Computed values

the transition state for diffusion of P into the Mo(111) surface, 1.9 P atoms/nm², between its most stable site on the surface and that 2.15 to 4.3 Å deep
functional: rev-vdW-DF2
remark: run without spin, though it may be magnetic; the saddle leads to a state with a displaced host atom
vibrational frequency of P in the fixed host (lower of two modes across the path): 398 cm⁻¹
vibrational frequency of P in the fixed host (higher of two modes across the path): 442 cm⁻¹